DFT results

PET-MAD-S 1.6 (machine-learned potential) run on tetragonal Al7P2As2Sb3 [I-4m2, No. 119] finished: bulk modulus B = 62 GPa
SevenNet-0 (machine-learned potential) run on tetragonal YGaO2Te [P4mm, No. 99] finished: bulk modulus B = 68 GPa
MS-PBEl run on orthorhombic Mg5Y [Cmmm, No. 65], +2.4% shear, axes [001] and [100] finished: DOS within ~0.2 eV of E_F = 0.565 states/eV per atom, total energy per atom referenced to zero strain = 1.360 meV/atom, shear component of the stress tensor = 0.745 GPa
DFT (PBEsol) run on orthorhombic KRb3Br2Cl2F4 [Amm2, No. 38] finished: bulk modulus B = 21 GPa